Simulation summary

Mn2Rh2CoIrSi2 (No. 115)
functional: r2SCAN+rVV10
density of states within about 0.4 eV of the Fermi level: 0.234 states/eV per atom
spin polarisation near the Fermi level: 90.58 %
largest spin moment on one atom: 3.717 μB

SrPb2F6 (Immm), (100) surface, 8.3 Å film
functional: HSE06
ionization energy: 7.2 eV

AuCu4Mg4 (No. 139)
functional: r2SCAN
formation energy: -0.1 eV/atom

VPd2 (100) (No. 71), thickness t = 6.7 Å
functional: PBEsol
net magnetic moment: 0.3 μB/atom

ZrTaAlC (P63mc)
functional: SevenNet-l3i5 (machine-learned potential)
formation energy: -0.6 eV/atom

Ir4Cu3O12 (No. 204), point defect Au_Cu, 1 of 6 replaced
functional: r2SCAN
lattice constant a: 7.401 Å
mean distance from the doped site to its 4 nearest neighbours: 1.964 Å
change in volume per atom: 1.670 %

NaBa3Ru2O9 (No. 164)
functional: PBEsol
density of states within about 0.4 eV of the Fermi level: 0.602 states/eV per atom

In2Si2TeS5, two-dimensional (2D) nanosheet
functional: PBEsol+D3(BJ)
remark: doubtful
ionization energy: 6.1 eV

CuIrGeS4 (No. 74), neutral point defect Vac_Ge, 28-atom host supercell
functional: PBEsol
calculated gap between filled and empty levels: 0.000 eV

H6Cu3ZnO6Cl2 (P-3m1), Cr substituting for Cu, 1 in 6
functional: r2SCAN+rVV10
net spin moment of the cell: 7 μB
largest spin moment on one atom: 2.582 μB

Au5Ag4Zn4 (No. 2)
functional: SOGGA11
remark: doubtful
density of states within about 0.4 eV of the Fermi level: 0.308 states/eV per atom

NiSbO2 (001) (No. 20), thickness t = 9.8 Å
functional: r2SCAN
work function: 5.1 eV

Ge3SiC4 (010) (No. 8), thickness t = 16.3 Å
functional: mBEEF
remark: doubtful: it includes the strain energy of another functional's geometry
surface energy: 0.9 J/m2

Mg2SeIBr (No. 12)
functional: rVV10
remark: doubtful
mean electron effective mass: 0.40 m_e

Zr2Sn3S7Se3 (No. 8), two-dimensional (2D) nanosheet, 2 ML
functional: r2SCAN+rVV10
ionization energy: 6.5 eV

Ba6IrO2 (C2/m)
functional: HSE06
density of states within about 0.4 eV of the Fermi level: 0.548 states/eV per atom

Al2Ga3N3As2 (No. 5)
functional: HSE06
density: 5.085 g/cm³
mean distance to the nearest neighbour: 2.030 Å
lattice constant a: 10.87 Å
lattice constant b: 4.920 Å
lattice constant c: 7.729 Å
β of the conventional cell: 134.1 °

TiRuSi (No. 62), point defect Al_Si, 1 of 8 replaced
functional: optB88-vdW
remark: doubtful: it includes the strain energy of another functional's geometry
substitution energy: 0.8 eV

Zr2TiMo3N6 (P312), S substituting for N, 1 in 18
functional: r2SCAN
remark: doubtful: the cells may differ in a second way, such as a distortion that only some of them made, so their differences needn't come from the stated change
substitution energy: 1.2 eV

SrIrNiSb2 (100) (No. 129), thickness t = 9.1 Å
functional: HSE06
density of states within about 0.2 eV of the Fermi level: 0.520 states/eV per atom

CaPbS2 (P4/mmm)
functional: r2SCAN
bulk modulus: 59 GPa

BaScSn (100) (No. 129), thickness t = 12.4 Å
functional: PBEsol
work function: 3.0 eV

Cd3HgSe4 (Pm), neutral Hg vacancy, 32-atom cell, from the pure elements
functional: r2SCAN+D4
remark: doubtful: it includes the strain energy of another functional's geometry
formation energy: 2.8 eV

Hf3Zr2Mn (No. 65)
functional: MACE-MPA-0 (machine-learned potential)
formation energy: 0.0 eV/atom

rock-salt ScS (Fm-3m), Li substituting for Sc, 12.5% Li
functional: TM
density of states within about 0.4 eV of the Fermi level: 0.455 states/eV per atom

YScFe2CGe2 (No. 8), neutral point defect Y_i, 28-atom cell, μi = μi(pure element)
functional: PBEsol
formation energy: 4.0 eV

Ti4Cu3Al (No. 99), point defect Mo_Ti (site 2 of 4), 1 of 16 replaced
functional: HSE06
substitution energy: 1.1 eV

strontium nickelate (001) (No. 62), thickness t = 8.0 Å
functional: HSE06
remark: doubtful: it includes the strain energy of another functional's geometry
surface energy: 0.6 J/m2

MgRuO4 (I41/a)
functional: PBEsol
density of states within about 0.4 eV of the Fermi level: 0.545 states/eV per atom
spin polarisation near the Fermi level: 13.21 %
largest spin moment on one atom: 0.562 μB

Na4TiO4 (P-1), neutral O vacancy (site 2 of 4), 36-atom cell, from the pure elements
functional: MACE-MPA-0+D3(BJ) (machine-learned potential)
formation energy: 6.4 eV

Rb2Cu2HfTe4 (010) (No. 12), thickness t = 8.3 Å
functional: r2SCAN
surface energy: 0.3 J/m2

PdF3 (P321), (10-10) surface, 15.6 Å film
functional: LDA
calculated band gap: 0.0 eV